First-principles data

Compound & Space group & Case & Functional & Remark & Result \\
\hline
B$_3$Hf$_2$ & Cmcm & partner: Cu(001) & r2SCAN+rVV10 & - & interfacial adhesion work W$_{adh}$ with Cu(001) at the r²SCAN+rVV10 level 3.34 J/m^2; W$_{ad}$/W$_{coh}$ with Cu(001) (r²SCAN+rVV10) 0.82; excess energy per unit area of the interface with copper (001) at the r²SCAN+rVV10 level 1.22 J/m^2 \\
DyRu2SiC & Cmcm & partner: Cu(001), face: (0 1 0) & r2SCAN+rVV10 & - & interfacial adhesion work W$_{adh}$ with Cu(001) at the r²SCAN+rVV10 level 3.73 J/m^2 \\
GaIr$_6$Ta & Fm$\bar{3}$m & partner: Cu(001) & r2SCAN+rVV10 & - & interfacial adhesion work W$_{adh}$ with Cu(001) at the r²SCAN+rVV10 level 3.58 J/m^2 \\
Hf(CN2)2 & Pbcn & partner: Cu(001) & r2SCAN+rVV10 & relaxed again to a b axis 9% shorter than its try's & interfacial adhesion work W$_{adh}$ with Cu(001) at the r²SCAN+rVV10 level 0.74 J/m^2; W$_{ad}$/W$_{coh}$ with Cu(001) (r²SCAN+rVV10) 0.18; excess energy per unit area of the interface with copper (001) at the r²SCAN+rVV10 level 1.97 J/m^2 \\